We ran DFT (r2SCAN) on the (100) face of orthorhombic CaAu2Zn5 intermetallic [Immm] (9.5 Å thick) and found that its work function is 3.81 eV.